{"compound": "LiAuAsCl", "space_group": "Pmmn", "system": "(010) surface, 14.3 Å film", "method": "r²SCAN+SOC", "workfunction [eV]": 4.91}